Calculated properties

crystal	space group	method	average Bader volume per C atom [Å³]	average Bader volume per H atom [Å³]	average Bader volume per O atom [Å³]
C15H16O5	P-1, no. 2	r2SCAN+rVV10	8.5	6.3	15.5